Calculated properties

- niobium-doped R3m InGaZnO₄ with a dopant concentration of 1.4×10²¹ cm⁻³ (11.1% of the gallium sites), crystal with separate Ga and Zn layers, neutral dopants in a periodic supercell, undoped r2SCAN lattice parameters, C_s site symmetry, without SOC: TASK on r²SCAN geometries (remark: not checked against measurements; another form is close in energy, and other methods may prefer it) mean energy of the lowest majority-spin Nb d level in the conduction band (above the valence band edge) 2.99 eV, bottom of the lowest majority-spin Nb d level in the conduction band (above the valence band edge) 2.98 eV, top of the lowest majority-spin Nb d level in the conduction band (above the valence band edge) 3.00 eV, occupation of the lowest majority-spin Nb d state in the CB 100 %, share on Nb of the lowest majority-spin Nb d level in the conduction band 77 %
- ZnO (P63mc) with Nb on 2.08% of the Zn sites (8.8×10²⁰ cm⁻³), periodic array of neutral dopants, at the undoped r2SCAN lattice, site symmetry m, no spin-orbit coupling: r2SCAN (remark: not checked against measurements; another form is close in energy, and other methods may prefer it) mean energy of the lowest majority-spin Nb d level in the conduction band (above the valence band edge) 1.99 eV, bottom of the lowest majority-spin Nb d level in the conduction band (above the valence band edge) 1.98 eV, top of the lowest majority-spin Nb d level in the conduction band (above the valence band edge) 2.00 eV, occupation of the lowest majority-spin Nb d state in the CB 100 %, share on Nb of the lowest majority-spin Nb d level in the conduction band 74 %
- InGaZnO4 (R3m) with Nb on 6.25% of the Zn sites (7.7×10²⁰ cm⁻³), crystal with Ga and Zn in separate layers, periodic array of neutral dopants, at the undoped r2SCAN lattice, no spin-orbit coupling: LAK on r²SCAN geometries (remark: not checked against measurements; dopant states pin the Fermi level, so the carrier count is an estimate) mean energy of the lowest majority-spin Nb d level in the conduction band (above the valence band edge) 3.18 eV, bottom of the lowest majority-spin Nb d level in the conduction band (above the valence band edge) 3.17 eV, top of the lowest majority-spin Nb d level in the conduction band (above the valence band edge) 3.19 eV, occupation of the lowest majority-spin Nb d state in the CB 82 %, share on Nb of the lowest majority-spin Nb d level in the conduction band 75 %